Formula; Symmetry; Case; Theory; Remark; Summed spin population Σρ(Hf) [electrons]; Summed spin population Σρ(N) [electrons]; Summed spin population Σρ(O) [electrons]
orthorhombic hafnium oxide (HfO2); No. 29; N_O, q = 0, S = 1/2, 3-fold coordinated O site with a mean Hf–O distance of 2.10 Å, approximate C1 symmetry; HSE06; the electron may be partly the host's own; -0.01; 0.84; 0.17